{"compound": "NiZn2Si2", "space_group": "C2/m", "method": "r2SCAN", "intraband plasma frequency [eV]": 4.67, "root-mean-square Fermi velocity [×10⁵ m/s]": 7.11, "resistivity–mean free path product (ρλ) [×10⁻¹⁶ Ω m²]": 17.6, "smallest principal plasma frequency [eV]": 3.64, "highest plasma frequency ωp in any direction [eV]": 5.59, "ρ × λ (best axis) [×10⁻¹⁶ Ω m²]": 13.0}
{"compound": "nickel silver oxide (Ni3AgO)", "space_group": "Pm-3m, #221", "method": "r2SCAN", "bulk modulus [GPa]": 156}
{"compound": "intermetallic Ag6Zn12Al", "space_group": "R-3, #148", "method": "r2SCAN", "⟨V_Bader⟩(Ag) [Å³]": 18.3, "⟨V_Bader⟩(Zn) [Å³]": 14.6, "⟨V_Bader⟩(Al) [Å³]": 9.2}
{"compound": "C13H7F6N5", "space_group": "C2/c", "method": "r2SCAN+rVV10", "conduction-band effective mass [m0]": 2.90}
{"compound": "calcium gallium phosphide (Ca11GaP9)", "space_group": "Iba2, #45", "method": "HSE06", "calculated lowest direct bandgap [eV]": 2.33, "calculated band gap including spin-orbit coupling [eV]": 2.16}
{"compound": "Cs3PuBr7", "space_group": "Cm", "method": "r2SCAN+rVV10", "absolute value of the spin moment μS at the Pu site (SOC included) [μ_B]": 3.81}
{"compound": "yttrium rhodium boride (YRh2B)", "space_group": "P6222, #180", "method": "r2SCAN", "⟨V_Bader⟩(Y) [Å³]": 14.2, "⟨V_Bader⟩(Rh) [Å³]": 19.4, "⟨V_Bader⟩(B) [Å³]": 8.6}
{"compound": "InGa12Al6", "space_group": "R-3m", "method": "r2SCAN", "product of resistivity and electron mean free path along the least favourable axis [×10⁻¹⁶ Ω m²]": 14.2}